DFT results

We ran r²SCAN on Mg on W's site in amorphous W39Si23N38 (mean over sites) (remark: not checked against measurements; a learned potential made the glass; sites were chosen for an easy hop of the host's atom) and found that its attractive interaction energy with a neighbouring W vacancy (negative if repulsive) is 0.17 eV.

We ran r²SCAN on W-site La in amorphous W₂C (mean over sites) (remark: not checked against measurements; a learned potential made the glass; some hops differ from the host atom's; only 2 sites gave a value; sites were chosen for an easy hop of the host's atom) and found that its attractive interaction energy with a neighbouring W vacancy (negative if repulsive) is 1.59 eV.

We ran PBEsol on r2SCAN geometries on W-site Au in amorphous WSi₂ (mean over sites) (remark: not checked against measurements; a learned potential made the glass; some hops differ from the host atom's; sites were chosen for an easy hop of the host's atom) and found that its attractive interaction energy with a neighbouring W vacancy (negative if repulsive) is 0.46 eV and its activation energy offset from tungsten self-diffusion by vacancy hopping (migration energy difference minus vacancy binding energy) is -1.79 eV.